orthorhombic SnSeS (space group I2_12_12_1), 1 + 1 superlattice
functional: hybrid DFT (HSE06)
remark: doubtful: two programs disagree under PBEsol
unit-cell parameter b: 6.265 Å

orthorhombic TiAu2 (space group Cmcm)
functional: DFT-PBEsol
remark: doubtful
unit-cell parameter b: 12.14 Å

orthorhombic ordered CaAl2Sn0.5Ge0.5 (space group Cmmm)
functional: DFT (r2SCAN)
remark: doubtful
unit-cell parameter b: 9.041 Å

monoclinic AuO (space group C2/m)
functional: r²SCAN+D3(BJ)
unit-cell parameter b: 3.067 Å
unit-cell edge length c: 6.227 Å
calculated density: 11.70 g cm⁻³
average nearest-neighbor distance ⟨d_NN⟩: 2.019 Å
angle between the a and c axes of the conventional cell: 97.57 deg
mean Au–neighbor distance (2 nearest neighbors): 2.020 Å